Simulation summary

With MACE-MPA-0 (machine-learned potential), we obtain for PtNbSiP (space group P4/nmm) a formation energy of -0.47 eV per atom.
With LDA, we obtain for TeSe₃ (space group P4/mmm) (remark: doubtful: it includes the strain energy of another functional's geometry) an energy relative to the Cmmm order of 41.90 meV/atom.